Simulation summary

When CFC(O)O adsorbed on Ir(100) is calculated with rev-vdW-DF2, the shortest O-Ir distance (adsorbate O, surface Ir) is 2.11 angstrom, the shortest C-Ir distance (adsorbate C, surface Ir) is 2.08 angstrom, the longest O-C bond length in the adsorbate is 1.41 angstrom, the C–C bond length in the adsorbate is 1.51 angstrom and the intramolecular C–F bond length of the adsorbed species is 1.37 angstrom.